Compound & Space group & System & Functional & Remark & Result \\
\hline
Si2GeSn & Ama2 & - & r2SCAN-L & - & volume 24.2 A^3/atom \\
Hf$_{3}$Zr$_{3}$ZnBi$_{2}$ & P31m & tin substitutional on bismuth, site fraction 1/12 & BEEF-vdW & - & average DOS within approximately ±0.4 eV of the Fermi level 0.649 states/eV per atom \\
Ni3AuIn2 & P-6m2 & neutral Au-on-In antisite (9-fold site), 36-atom cell & r²SCAN & - & average DOS within approximately ±0.4 eV of the Fermi level 0.828 states/eV per atom \\
(100) WPtNi surface & I4mm & 6.8 Å thick film & r²SCAN & - & E$_{vac}$ − E$_{F}$ 4.75 eV \\
RbLiAg$_{2}$Br$_{4}$ & I222 & neutral vacant bromine site, 32-atom supercell, elemental reference states & LDA & doubtful: it includes the strain energy of another functional's geometry & ΔE$_{f}$ 3.54 eV \\
La$_{2}$Rh$_{4}$GaAs$_{3}$ & C222 & nickel substitutional on rhodium (site 2 of 3), site fraction 1/12 & PBEsol & - & average DOS within approximately ±0.4 eV of the Fermi level 0.640 states/eV per atom \\
Sn$_{8}$Ge$_{7}$Si & P1 & lead substitutional on tin (site 3 of 8), site fraction 1/16 & SevenNet-l3i5 (machine-learned potential) & - & energy of substitution 0.48 eV \\
kotulskite (PdTe) & P63/mmc & (10-10) surface, 7.2 Å film & r²SCAN & - & E$_{surf}$ 0.41 J/m2 \\